CsZr28Se30 (space group Pmm2, orthorhombic) by r²SCAN → crystal density 6.68 g/cm^3, decomposition energy ΔE_d (compound minus competing phases) 26 meV atom⁻¹, cohesive energy 5.54 eV per atom, DOS at E_F 0.18 per eV per atom
Nb3W2SiB2 (space group Fmm2, orthorhombic) by r²SCAN → crystal density 10.71 g/cm^3, decomposition energy ΔE_d (compound minus competing phases) -26 meV atom⁻¹, cohesive energy 7.16 eV per atom, DOS at E_F 0.33 per eV per atom
Al2Te2S (space group Cc, monoclinic) by r2SCAN+rVV10 → crystal density 4.06 g/cm^3, cohesive energy 3.82 eV per atom
Sr4TiO6 (space group R-3c) by r²SCAN → crystal density 5.04 g/cm^3, decomposition energy ΔE_d (compound minus competing phases) 60 meV atom⁻¹, cohesive energy 5.78 eV per atom